Simulation summary

Task: estimate the LDA result for Nb2W4C3N3 in P3m1.
Answer: DOS within ~0.4 eV of E_F 0.280 states/eV per atom

Q: What does r²SCAN give for SrNi4O8 in R-3m (remark: doubtful: the cell's symmetry or starting geometry may have kept it from a lower structure)?
A: The DOS within ~0.4 eV of E_F is 0.489 states/eV per atom and the max. atomic spin moment m_s is 1.446 μB.

Task: estimate the r²SCAN result for the Sn_Ta defect in Ta2Fe3Ni in R-3m, No. 166 (1 out of 8).
Answer: DOS within ~0.4 eV of E_F 0.850 states/eV per atom, spin polarization ratio near the Fermi energy -14.52 %, net spin magnetic moment per cell 16.33 μB and max. atomic spin moment m_s 1.887 μB

Q: What does GGA-PBEsol give for the Pd_Si defect in titanium disilicide (TiSi2) in P3212, No. 153 (1 out of 18)?
A: The DOS within ~0.4 eV of E_F is 0.512 states/eV per atom.